Computed values

* distorted form of the adsorbate-free c-TaN(100) surface, surface Ta atom (bonded to H and 5 N; 0.5 Å below the adsorbate-free surface's top heavy atom) beside reacted HI (split into I (on Ta) and H (on Ta)), coverage 0.65 per nm²: PBEsol ΔSCF on r2SCAN+rVV10 geometries (remark: its lab check passed, but had no case like this; the thin slab distorts; the surface is metastable, as it has a lower form; the slab is probably too thin, so it may be 0.4 eV off; other products may be lower) Ta 4f7/2 relative binding energy (substrate line set to zero) -0.31 eV
* AlN (aluminum nitride), Al-site Pt, charge +2, spin 1/2, about Cs symmetry, nucleus: Al with 4 N at 1.86 to 1.95 Å, 3.23 Å from the atom with the most spin, mean of 2 alike: hybrid DFT (HSE06) (remark: the isotropic part lacks core polarization) ²⁷Al principal hyperfine constant A_ii (smallest in magnitude) 11.3 MHz, principal ²⁷Al hyperfine coupling of second-largest magnitude 11.6 MHz, largest-magnitude principal component of A(²⁷Al) 16.1 MHz
* GaN (gallium nitride), complex of Ga-site Cd and Ga-site Zn, charge -1, spin 1/2, about C1 symmetry, nucleus: Cd with 4 N at 2.15 to 2.22 Å, part of the defect, 2.22 Å from the atom with the most spin: r2SCAN on HSE06 geometries integrated spin magnetization in the atom's Voronoi volume 0.038 electrons
* baddeleyite-type hafnia, complex of Hf-site Ca and Hf-site Ti, in its lowest form at each charge: DD-r2SCAN (remark: the pair may not be bound; the supercell may bias an open shell's anisotropy; not checked against measurements) strain derivative of the defect formation energy, dE_f/dε, for biaxial tension in the (001) plane, q = -3, E_F at the VBM -216 meV/%, dE_f/dε (uniaxial stress ∥ [100], tensile ε > 0, q = -3, E_F = E_VBM) -179 meV/%
* monoclinic-phase ZrO₂(1̄11) after hydroxylation, with 2.3 nm⁻² terminal OH, 2.3 nm⁻² bridging OH and 2.3 nm⁻² H₂O, etch step HF(g) → F (on 1 Zr) + H (on 1 O) (HF splitting its H-F bond, starting over Zr and O), 1.33 nm² cell: r2SCAN+rVV10 zero-point energy correction to the barrier relative to the adsorbed reactant -0.01 eV, ZPE(TS) − ZPE(separated reactants) 0.03 eV, zero-point energy term in the adsorption energy of the pre-reaction complex 0.04 eV, ZPE correction to ΔE_rxn (product relative to separated reactants) 0.11 eV
* surface reaction SiH₃Cl(a) → SiH₃(a) + Cl(a) on the Si termination of HfSi(210) (unit cell axes b < c < a): r2SCAN+rVV10//rev-vdW-DF2 (remark: not checked against measurements) reaction energy with each species adsorbed separately -0.46 eV
* bare bixbyite Y₂O₃(111) surface, ligand transfer O* + SO2Cl2 → O-SO2Cl* + Cl*, which hands Cl to a top Y atom (originally bonded to 5 O), 1.94 nm² cell: ωB97M-V//r2SCAN+rVV10 (remark: not checked against measurements) pre-reaction adsorption energy, negative for a bound state -1.04 eV, energy of reaction, separated reactants to product -2.47 eV
* 4H-SiC (P63mc), Be on Si's site next to P on C's site, 4H polytype, charge 0, spin 1/2, on the hexagonal site of Si and the quasi-cubic site of C, about C1 symmetry, nucleus: C with 4 Si at 1.88 to 1.90 Å, 3.27 Å from the atom with the most spin: hybrid DFT (HSE06) isotropic ¹³C hyperfine coupling constant 6.03 MHz, axial component b of the carbon-13 hyperfine tensor (A∥ = a + 2b) 3.95 MHz, integrated spin magnetization in the atom's Voronoi volume 0.035 electrons, integrated s spin density inside the atomic PAW sphere 0.002 electrons, p-orbital spin population in the atom's PAW sphere 0.021 electrons
* insertion TiBr₄(g) + SiHCl(g) → Ti(SiHBrCl)Br₃(g): CCSD(T)//ωB97X-D3(BJ) (remark: the same calculation in ωB97M-V missed its lab check on transition metals' reaction enthalpies) Δ_rH(298 K) -117.3 kJ mol⁻¹
* OsAl (Pm3̄m), P interstitial defect, under 1 bar of P2, if no compound forms: RPBE on rescaled r2SCAN geometries (remark: not checked against measurements) base-10 logarithm of the solid solubility of phosphorus at 100 °C in atoms per matrix atom -43.7, base-10 logarithm of the solid solubility of phosphorus at 400 °C in atoms per matrix atom -26.5, base-10 logarithm of the solid solubility of phosphorus at 800 °C in atoms per matrix atom -18.4
* OH on O/Ir(211) at an O precoverage of 9.1 atoms/nm², 1.09 nm² cell: r2SCAN+rVV10//rev-vdW-DF2 (remark: the same calculation in rev-vdW-DF2 missed its lab check on clean surfaces; the layer rearranges into a higher form than its reference, and a lower one may exist; the layer has a lower arrangement that the search missed; the search may have missed a lower arrangement of the layer) energy of formation from H₂O(g) and H₂(g) -0.07 eV, change in adsorption energy relative to the clean surface (positive = weaker binding) 0.75 eV
* substitutional Hf on an In site near the amorphous HfO₂/amorphous In₂O₃ interface, 6.6 Å into the amorphous In2O3 from interface 1, at a site bonded to 6 O: DFT (r2SCAN) (remark: one site in one model; shallow levels aren't counted) charge state stable throughout the band gap of amorphous In₂O₃ 1 e
* zinc-blende ZnS(110), with one H2S for each top Zn, a third of them split into SH and H, recoil ejection of Zn(SH) from the surface, kick along the outward normal to the group Zn(SH) as a whole, which has 3 Zn-S bonds to the surface and whose Zn lies 2.71 Å below the highest atom, 1.22 nm² cell at 0 K, one trajectory after a recoil of 10.83 eV: r2SCAN molecular dynamics Δz of Zn(SH) at 12.85 fs 0.590 angstrom, Δz of Zn(SH) at 22.99 fs 1.03 angstrom, Δz of Zn(SH) at 35.73 fs 1.56 angstrom, Δz of Zn(SH) at 48.92 fs 2.07 angstrom, Δz of Zn(SH) at 62.12 fs 2.55 angstrom, Δz of Zn(SH) at 77.52 fs 3.05 angstrom
* TiTaN₂ (I4₁/amd), F interstitial defect, most stable site, F next to 1 Ti and 2 Ta and 4 N, host N displaced off the lattice sites: DFT (r2SCAN) (remark: the real crystal is probably full of vacancies, unlike this ideal one) q_Bader(F) -0.83 e, F Bader volume 8.6 Å3
* amorphous SiO₂ on the (2̄01) surface of β-Ga₂O₃, O atom (bonded to 2 Si at 1.62 Å with an angle of 165°; 5.5 Å from the defect's centre; 4.3 Å into the amorphous SiO2 from the interface) at an O vacancy (charge 0; 1.3 Å into the amorphous SiO2 from the interface) in a stack: HSE06 ΔSCF (remark: atoms' shifts narrowly missed their lab check; one small model of the interface) change in the same atom's O 1s binding energy on introducing the defect -0.24 eV
* gaseous AsMe2(OSiMe3), name: dimethyl(trimethylsiloxy)arsine: ωB97X-D3(BJ) As Hirshfeld charge 0.28 e, Hirshfeld charge per methyl ligand -0.04 e, Hirshfeld charge on the trimethylsiloxo ligand -0.21 e